Calculated properties

rev-vdW-DF2 on r²SCAN+rVV10 geometries predicts that single Mg atom on freestanding 1T-HfS2 monolayer with two S vacancies at nearest sites on opposite faces (remark: not checked against measurements) has a penetration barrier through the sheet from the landing site of 1.73 eV.
RPBE gives the Y adatom on Al/Y-terminated D019 Al3Y(0001) (unreconstructed surface) (remark: the same calculation in r2SCAN missed its lab check on pure metals' adatoms; this ideal face wouldn't be stable in equilibrium) an Em of 1.77 eV, an activation energy Q for diffusion, formation plus migration, at exact stoichiometry and 300 °C of 2.13 eV and a migration barrier counted from the lowest metastable state on its path of 0.86 eV.